Computed values

Calculations on As2 Tl1 (P6/mmm) with DFT-PBEsol yield an electronic density of states near the Fermi level (within about 0.2 eV) of 0.440 states/eV per atom and an average vF of 10.27 10⁵ m/s. Calculations on ordered Sn0.5Ge0.25Si0.25N (I-4) with DFT (r2SCAN) yield an electronic density of states near the Fermi level (within about 0.2 eV) of 0.054 states/eV per atom.